reaction H2* + Cl* → HCl* + H* on Ir(111) precovered with 5.8 I per nm², cell cross-section 1.03 nm^2; r2SCAN+rVV10//rev-vdW-DF2 (remark: the same calculation in rev-vdW-DF2 missed its lab check on clean surfaces' barriers; an adsorbed state may be short-lived; only a state on top of the layer, and a chemisorbed one may have been missed); reaction barrier referenced to the separately adsorbed reactants 0.55 eV
aqueous cleavage of the Sn-O bond of Sn(OH)3-OIn(OH)2(H2O) (a cluster model of an oxide of In, Ga, Zn or Sn, such as IGZO or ITO) by OH⁻, 3 more waters included explicitly, 1 mol dm⁻³ etchant, proceeds by hydrolysis; r2SCAN-D4/SMD//B3LYP-D4 (remark: this method missed its lab check; the change with temperature is unreliable; the metal has fewer neighbors than in many solids, so may react far more easily than its film; the metal may hold too few waters; ωB97M-V's barriers on metals are below measured ones; forms with a further bridge, which can be much lower, were left out); log10(k_Eyring/s⁻¹) per bond at 80 °C with 1 mol/L etchant 6.8
pyrrole adsorbed on amorphous SiO2 with 4.1 F per nm², coverage 0.69 per nm², intact; HSE06-D3//r2SCAN+rVV10 (remark: not checked against measurements; one small patch, and a learned potential made the glass; the surface is metastable, as it has a lower form); electronic adsorption energy ΔE_ads, exothermic negative -0.54 eV
aniline adsorbed on bare AlN(10-10), adsorbed without dissociation, 1.08/nm²; rev-vdW-DF2//r2SCAN+rVV10 (remark: not checked against measurements); electronic adsorption energy ΔE_ads, exothermic negative -2.14 eV
CsCl-type osmium monosilicide, r2SCAN-relaxed structure; DFT-HSE06; ρ₀ × λ, isotropic constant electron mean free path 15.5 ×10⁻¹⁶ Ω m²
reaction Ru(EtCp)2(g) + 1/2 Si2H6(g) → RuSi(s) + 2 cyclo[C(CHCH3)CHCHCHCH](g) + 5/2 H2(g); ωB97M-V with measured sublimation enthalpies and rev-vdW-DF2's formation energy of the solid (remark: this method missed its lab check); Δ_rH(298 K) 1.09 eV
pristine Ru(0001), inhibitor layer of benzoic acid (bound by PhCOOH → C7H5O2* + ½ H2), simulation cell cross-section 1.57 nm²; rev-vdW-DF2//r2SCAN+rVV10 (remark: r2SCAN+rVV10 missed its lab check on layers' densities and losses); coverage-dependent reaction energy per added molecule (0 to 0.6 molecules per nm²) -3.08 eV; coverage-dependent reaction energy per added molecule (0.6 to 1.3 molecules per nm²) -3.09 eV; coverage-dependent reaction energy per added molecule (1.3 to 1.9 molecules per nm²) -3.12 eV; coverage-dependent reaction energy per added molecule (1.9 to 2.5 molecules per nm²) -0.93 eV
interstitial O2 molecule in 3:1:1 amorphous In-Ga-Zn oxide (ratio In:Ga:Zn), defect charge 0, O2 in the triplet state, with no O–metal bonding; DFT-r2SCAN (remark: a learned potential made the glass); r(O–O) 1.213 Å; highest defect-mode frequency in the harmonic, fixed-host approximation 1515 cm⁻¹; average Bader charge of those O atoms -0.06 e
amorphous mixed oxide of indium, gallium and zinc in the atomic proportions 2:1:1, O atom (neighbours Ga at 1.89 Å (which has 4 O), In at 2.14 Å (5 O), In at 2.15 Å (5 O); 2.33 Å from the defect) at an O vacancy holding one H (charge -1; as H on metal; the missing O was bonded to 1 In, 1 Ga and 1 Zn; nearest metals In at 2.2 Å, In at 2.6 Å, Ga at 3.3 Å, Zn at 3.6 Å and Ga at 3.8 Å); LAK on r2SCAN geometries (remark: such values missed their lab check; a learned potential made the glass; it may ionize in a larger cell; metals trap two of the electrons, and in HSE06 such forms are almost never as stable as charge +1; includes a lasting rearrangement of the glass); nuclear quadrupole coupling constant C_Q of ¹⁷O 5.60 MHz; EFG asymmetry parameter η 0.49
gas-phase reaction CH3Cl → CH3 + Cl; a collision-limit estimate on ωB97M(2)//PBE0-D3(BJ) with Lindemann falloff (remark: not checked against measurements); log10(k_max / s⁻¹) at 300 °C in 100 Pa N2, with k_max an upper bound on the rate constant -19.0
adsorbed MoCl4 on Mo(110) with preadsorbed CH3 at 7.1 per nm², cell cross-section 1.12 nm^2; rev-vdW-DF2; minimum Mo-Mo bond length between adsorbate and surface 2.55 Å; shortest Cl–Mo bond length between adsorbate and surface 2.54 Å; d_max(Mo-Cl) within the adsorbate 2.60 Å
monoclinic zirconium(IV) oxide [#14], manganese at the zirconium position (Mn_Zr), ground-state structure at each charge state q; DFT-r2SCAN (remark: the supercell may bias an open shell's anisotropy; not checked against measurements); slope of the defect formation energy versus biaxial strain in the (001) plane (tensile positive) for charge state 0 180 meV/%; strain coefficient of the formation energy for uniaxial stress along [100], tension positive, charge state q = 0 25 meV/%
gas-phase EI fragmentation RhI3 + e⁻ → [RhI2]⁺ (rearrangement ion) + I + 2e⁻; ωB97M-V//ωB97X-D3(BJ) (remark: not checked against measurements; unsure, as CCSD(T) disagrees; includes a large, rough spin-orbit shift; a ground state's spin is unsure); 0 K thermochemical threshold energy 10.00 eV
bare rutile TiO2(110), reaction Ti* + SiCl4(g) → [1 Si in Ti's place]* + TiCl4(g) at a top Ti atom (originally bonded to 5 O), 1.15 nm² cell; r2SCAN+rVV10 (remark: not checked against measurements; sensitive to the slab's thickness); ΔE of the conversion reaction -0.17 eV
the reaction SiHN(CH3)2* → N(CH3)2* + SiH* on Si-terminated NbSi2(10-12); harmonic transition-state theory on RPBE//rev-vdW-DF2 (remark: the barrier may be too low, as DFT didn't follow the whole path); log10 of the rate constant of the forward reaction in s⁻¹ at 200 °C 10.6; log10 of the rate constant of the forward reaction in s⁻¹ at 300 °C 11.0; log10 of the rate constant of the forward reaction in s⁻¹ at 400 °C 11.3; log10 of the backward rate constant in site⁻¹ s⁻¹ at 300 °C and unit coverages 7.7
monoclinic HfO2 [P21/c], Al on Hf's site next to interstitial H, charge +1, spin 1/2, about C1 symmetry, nucleus: Hf with 7 O at 2.01 to 2.29 Å, 2.13 Å from the atom with the most spin; r2SCAN on HSE06 geometries (remark: a lower, rearranged state exists); Voronoi atomic spin population ρ -0.013 electrons
the reaction HCl* → Cl* + H* on Si-terminated tetragonal MoSi2(112) precovered with 3.2 CH per nm², 1.24 nm² cell; rev-vdW-DF2 (remark: this method missed its lab check on clean surfaces' barriers); barrier height from the adsorbed reactant to the transition state 0.03 eV; reverse E_a relative to isolated adsorbed products 2.14 eV; TS energy shift, covered minus clean surface, gas-referenced -0.21 eV
rutile tin(IV) oxide, cadmium at the tin position (Cd_Sn); DFT-r2SCAN (remark: the spin is unsure); number of singly occupied orbitals in the 0 charge state 2; number of singly occupied orbitals in the -1 charge state 1; number of singly occupied orbitals in the -2 charge state 0.0; μ_Cd in the PAW sphere at defect charge state q = 0 0.23 μB; μ_Cd in the PAW sphere at defect charge state q = -1 0.14 μB
bare Ru(0001) vs. a-TiO2 (4.1 OH/nm²), initial uptake of tricarbonyl(trimethylenemethane)ruthenium with no inhibitor, partial pressure of the precursor: 10 Pa; transition-state theory on r2SCAN+rVV10 (no better than guessing on published processes) (remark: this method missed its lab check on sticking probabilities; first steps on ideal surfaces, not a film's selectivity; one patch of a glass that a learned potential made; the limits are for a further step that takes 1 s or no time; this approach missed its lab check on selectivity; uptake on Ru(0001) may be too high); lower estimate of log10 of the relative uptake rate, Ru(0001) vs. TiO2, at T = 350 °C 7.7; maximum log10 ratio of uptake rates, Ru(0001) over TiO2, at 350 °C (upper bound) 9.6
tetragonal Hf0.5Zr0.5O2:Al,W (P42/nmc, 6.25% Al and 3.12% W relative to all cations), zero stress, one Zr15Hf14Al2WO64 special quasirandom structure (SQS); r2SCAN+rVV10 (remark: this method missed its lab check; the tetragonal cell is distorted, and is tetragonal only on average; the cell is held, and may deform if free); mean static relative permittivity at constant strain 45.2; ε_min^S (static, smallest principal value) 18.7; middle principal static relative permittivity at fixed strain 44.9; largest principal static dielectric constant at fixed strain 71.9
gaseous ZrI3; PBE0-D3(BJ); permanent dipole moment 0.00 D; highest occupied molecular orbital eigenvalue, ε_HOMO -6.23 eV; computed E_gap (HOMO-LUMO) 3.33 eV; zero-point vibrational energy (ZPVE) 4.8 kJ/mol; S°_298 391 J/(mol K); strongest IR band position (harmonic) 265 cm⁻¹
amorphous Si3N4, surface groups: 4.3 NH2/nm² + 4.3 NH/nm², reaction [C6H4N3]* + Mo(CO)6 → [C6H4N3]Mo(CO)5* + CO at a full inhibitor layer of benzotriazole (bound by benzotriazole + NH2* → C6H4N3* + NH3; 3.4 per nm²), less one molecule per cell,, simulation cell cross-section 1.16 nm²; rev-vdW-DF2//r2SCAN+rVV10 (remark: not checked against measurements; an unconfirmed saddle; its edge-sharing tetrahedra may be unusually reactive; one patch of a glass that a learned potential made; the slab has a lower form); apparent barrier (transition state vs. separated reactants) 0.86 eV; transition-state energy relative to the adsorbed state 1.40 eV
a-InGaZnO4, O atom (bonded to 1 In and 3 Zn at 1.85 to 2.24 Å), melt-quench model no. 4, without defects; HSE06 on r2SCAN geometries (remark: such values missed their lab check; a learned potential made the glass); nuclear quadrupole coupling constant C_Q of ¹⁷O 3.36 MHz
the reaction SiCl2N(C(CH3)(NCH3))(CH3)* → Me-amd* + SiCl2* on Ni/Si-terminated NiSi(111), Me-amd: N,N'-dimethylacetamidinate; harmonic transition-state theory on r2SCAN+rVV10//rev-vdW-DF2 (remark: the same calculation in rev-vdW-DF2 missed its lab check on barriers); log10 of the rate constant of the forward reaction in s⁻¹ at 200 °C 6.7; log10 of the rate constant of the forward reaction in s⁻¹ at 300 °C 7.9; log10 of the rate constant of the forward reaction in s⁻¹ at 400 °C 8.8; log10 of the backward rate constant in site⁻¹ s⁻¹ at 300 °C and unit coverages 4.6
Ta-Zn compound TaZn2 [#194], r2SCAN-relaxed structure; HSE06 + Boltzmann transport with a constant mean free path (remark: the same calculation in r2SCAN missed its lab check; the mean Hall coefficient's sign depends on the scattering that is assumed); low-field Hall coefficient R_0 for H ∥ a at T = 295 K 7.12 ×10⁻¹⁰ m³/C; low-field ordinary Hall coeff. (295 K, B ∥ c, n-type negative) -5.32 ×10⁻¹⁰ m³/C; directional mean of the ordinary Hall coefficient for ω_cτ ≪ 1 at 295 K (R_H < 0 for electrons) 2.97 ×10⁻¹⁰ m³/C
Al(dmap)Cl2 adsorbed on Al-terminated θ-CuAl2(001), dmap: 1-dimethylamino-2-propoxide; detailed balance with unit sticking on optB88-vdW//rev-vdW-DF2 (remark: the same calculation in rev-vdW-DF2 missed its lab check on binding energies); base-10 logarithm of the desorption rate constant in s⁻¹ at 200 °C -2.2; base-10 logarithm of the desorption rate constant in s⁻¹ at 300 °C 1.3; base-10 logarithm of the desorption rate constant in s⁻¹ at 400 °C 3.7
sinoite (disilicon dinitride oxide), nickel at the silicon position (Ni_Si); DFT-HSE06; Ni–O nearest-neighbour bond length for charge +1 1.74 Å; Δr(Ni) from the lattice site, q = +1 0.11 Å; Ni–O nearest-neighbour bond length for charge 0 1.77 Å; Δr(Ni) from the lattice site, q = 0 0.11 Å; Ni–O nearest-neighbour bond length for charge -1 1.78 Å; Δr(Ni) from the lattice site, q = -1 0.10 Å
organosilicate glass (SiCOH) with CH3/Si = 1/3 (Si30C10O55H30 model), reaction Si-O + H2 → Si-H + H-O of one molecule with one Si-O bond, breaking one 1.63 Å bond, chosen for its low saddle-point energy, between an attacked Si with 4 O ligands and a leaving O linking 2 Si at an angle of 126°; r2SCAN+rVV10 (remark: this method missed its lab check on reaction energies; the glass is a bond-switching model); reaction energy relative to the gas-phase molecule and the pristine glass (negative = exothermic) 0.96 eV
thermal ALD of Mo3Si on Si-terminated Mo3Si(110) from Mo(PF3)6, then SiH3CH3, doses: 10 Pa for 2 s then 100 Pa for 10 s, with 5 s purges; a mean-field microkinetic model on r2SCAN+rVV10//rev-vdW-DF2 (worse than guessing on published processes) (remark: this model missed its lab check; saturation is unsure, as dense layers rebuild the surface; no growth of Mo3Si, with solid C favoured; that may be false, as this functional puts deposition too far uphill); net Mo deposition per ALD cycle at 300 °C 0.00 atoms/nm²; net Si deposition per ALD cycle at 300 °C 0.00 atoms/nm²; net Mo deposition per ALD cycle at 400 °C 0.00 atoms/nm²; net Si deposition per ALD cycle at 400 °C 0.00 atoms/nm²
substrate-free Hf0.5Zr0.5O2 film 6 cation layers thick, cut parallel to the (100) plane of the tetragonal P42/nmc crystal, bare slab with cations ordered in alternating Hf and Zr planes, Miller indices for a 3.6 × 3.6 × 5.2 Å cell; HSE06 on r2SCAN+rVV10 geometries (remark: not checked against measurements; the film left that phase as it relaxed, and what it became depends on the search); surface excess energy per unit area relative to the parent crystal, averaged over both sides 1.139 J m-2; energy above the bulk monoclinic (P21/c) polymorph 563.8 meV per cation; absolute difference in E_vac between the top and bottom surfaces 0.00 eV
O vacancy in the vicinity of the a-SiO2/a-Al2O3 interface, a-SiO2 side, 4.5 Å from interface 2, site with 2 Si nearest neighbors; TASK (remark: one site in one model; a metastable level in HSE06; not converged with the cell's size; the same calculation in HSE06 missed its lab check); trap energy E_T − E_V for the +2/+1 transition, with respect to the a-Al2O3 valence band 2.19 eV
the reaction Ni(dmap)2(g) + 2 SiH4(g) → NiSi2(s) + CH3N(CH3)CH2C(CH3)O(g) + CH3CHCH2(g) + CH3NCH2(g) + 4 H2(g) + H2O(g), dmap: 1-dimethylamino-2-propoxide; CCSD(T) with measured sublimation enthalpies and rev-vdW-DF2's formation energy of the solid; Δ_rH(298 K) 0.19 eV